Simulation summary

- MoSBr (F4̄3m, No. 216): r2SCAN+rVV10 calculated density 5.60 g/cm^3, E_hull (compound itself excluded from the hull) -44 meV per atom, crystal binding energy relative to isolated atoms 4.45 eV/atom
- Li8PbO6 (R-3): PBE calculated density 4.17 g/cm^3, E_hull (compound itself excluded from the hull) 4 meV per atom, crystal binding energy relative to isolated atoms 4.00 eV/atom
- Ge₃B₄O₈Te₄ (I4̄, No. 82): PBE calculated density 2.43 g/cm^3, E_hull (compound itself excluded from the hull) 44 meV per atom, crystal binding energy relative to isolated atoms 5.20 eV/atom
- MnFeO₂(OH)₂ (Fdd2, No. 43): r²SCAN calculated density 4.47 g/cm^3, E_hull (compound itself excluded from the hull) 19 meV per atom, crystal binding energy relative to isolated atoms 4.55 eV/atom
- BaCoS₂ (P2₁/m, No. 11): r²SCAN calculated density 4.67 g/cm^3, E_hull (compound itself excluded from the hull) 53 meV per atom, crystal binding energy relative to isolated atoms 4.58 eV/atom
- Gd(OH)₃ (P2₁, No. 4): r2SCAN+rVV10 calculated density 5.74 g/cm^3, E_hull (compound itself excluded from the hull) 33 meV per atom, crystal binding energy relative to isolated atoms 4.91 eV/atom; vs measured: Gd(OH)3 (P63/m): density = 5.56 g/cm³
- BiCdO₂I (P4mm, No. 99): r2SCAN+D4 calculated density 6.97 g/cm^3
- Lu5Mn6C9 (I-43m): r²SCAN calculated density 8.75 g/cm^3, E_hull (compound itself excluded from the hull) 52 meV per atom, crystal binding energy relative to isolated atoms 5.79 eV/atom, DOS at the Fermi level 0.22 per eV per atom
- La₃ScAs₅ (P6₃/mcm, No. 193): PBE calculated density 6.42 g/cm^3, E_hull (compound itself excluded from the hull) 58 meV per atom, crystal binding energy relative to isolated atoms 4.82 eV/atom, DOS at the Fermi level 0.29 per eV per atom
- BaMoO3 (Fm-3m): r2SCAN+U calculated density 6.82 g/cm^3; vs measured: BaMoO3 (perovskite type, Pm-3m): density = 7.079 g/cm³ (X-ray cell volume)
- Na4Ba3S5 (R-3m): r2SCAN+rVV10 calculated density 3.33 g/cm^3, crystal binding energy relative to isolated atoms 4.07 eV/atom
- Tm₃AlS₆ (R3̄, No. 148): r²SCAN calculated density 5.26 g/cm^3, E_hull (compound itself excluded from the hull) 72 meV per atom
- Zn₂SiS₄ (Pmn2₁, No. 31): r2SCAN+rVV10 calculated density 3.36 g/cm^3, crystal binding energy relative to isolated atoms 3.80 eV/atom
- Fe3Al (Pm-3n): PBE calculated density 6.67 g/cm^3, E_hull (compound itself excluded from the hull) 51 meV per atom, crystal binding energy relative to isolated atoms 4.68 eV/atom, DOS at the Fermi level 0.53 per eV per atom; vs measured: Fe3Al (Fm-3m): density = 6.648 g/cm³ (X-ray)
- KCuCoSe₂ (I4̄m2, No. 119): r²SCAN calculated density 4.83 g/cm^3, crystal binding energy relative to isolated atoms 3.56 eV/atom
- Cs₂ThBr₆ (Fm3̄m, No. 225): r2SCAN+rVV10 calculated density 4.73 g/cm^3, E_hull (compound itself excluded from the hull) -70 meV per atom, crystal binding energy relative to isolated atoms 3.96 eV/atom